First-principles data

Calculations on Pt₂AuCu₂Pd₃ [C2/m, #12] (uniaxial [010] strain of +3.6%) with r2SCAN yield a volume of 14.8 Å³ per atom. Calculations on Cu2ZnSiS4 [Pc] (-1.5% biaxial strain in the (001) plane) with evGW0@PBEsol yield a calculated smallest direct gap of 2.819 eV. When unstrained Cu2ZnSiS4 (wurtz-stannite, Pmn21) is measured, the smallest direct gap is 3.39 eV (single crystal, E perpendicular to c, extrapolated to 0 K, piezoreflectance). With AM05, we obtain for ordered GaSb₀.₅PAs₀.₅ [Pmm2, #25] a density of states within about 0.4 eV of the Fermi level of 0.402 states/eV per atom. With PBEsol, we obtain for AgSbO₂ [R3̄m, #166] a formation energy of -0.25 eV per atom.